TaNbMnRu (P4mm, no. 99) by DFT (r2SCAN) -> mean imaginary dielectric constant ε₂ due to interband transitions at wavelengths of 800 to 2500 nm 41
CuAgZnGa (P4mm, no. 99) by DFT (r2SCAN) -> mean imaginary dielectric constant ε₂ due to interband transitions at wavelengths of 800 to 2500 nm 31
CaIr$_2$Al$_2$ (P4/nmm, no. 129) by DFT (r2SCAN) -> mean imaginary dielectric constant ε₂ due to interband transitions at wavelengths of 800 to 2500 nm 34
BiZr$_2$Se$_6$ (C2/m, no. 12) by r²SCAN+rVV10 -> mean imaginary dielectric constant ε₂ due to interband transitions at wavelengths of 800 to 2500 nm 7.2
Ir$_3$B$_2$ (Fdd2, no. 43) by DFT (r2SCAN) -> mean imaginary dielectric constant ε₂ due to interband transitions at wavelengths of 800 to 2500 nm 37
BaYSn$_3$ (Cmcm, no. 63) by DFT (r2SCAN) -> mean imaginary dielectric constant ε₂ due to interband transitions at wavelengths of 800 to 2500 nm 23
ReCoB (Pnma) by DFT (r2SCAN) -> mean imaginary dielectric constant ε₂ due to interband transitions at wavelengths of 800 to 2500 nm 50
LaYGe$_2$ (Amm2, no. 38) by DFT (r2SCAN) -> mean imaginary dielectric constant ε₂ due to interband transitions at wavelengths of 800 to 2500 nm 20
CrFe$_3$B$_2$ (Fmm2, no. 42) by DFT (r2SCAN) -> mean imaginary dielectric constant ε₂ due to interband transitions at wavelengths of 800 to 2500 nm 42
Rh$_4$PtZn$_2$Ga (P4/mmm, no. 123) by DFT (r2SCAN) -> mean imaginary dielectric constant ε₂ due to interband transitions at wavelengths of 800 to 2500 nm 44
ErRuSi (Pnma) by DFT (r2SCAN) -> mean imaginary dielectric constant ε₂ due to interband transitions at wavelengths of 800 to 2500 nm 27
Y$_2$Pt$_4$Ga$_5$ (Fmmm, no. 69) by DFT (r2SCAN) -> mean imaginary dielectric constant ε₂ due to interband transitions at wavelengths of 800 to 2500 nm 43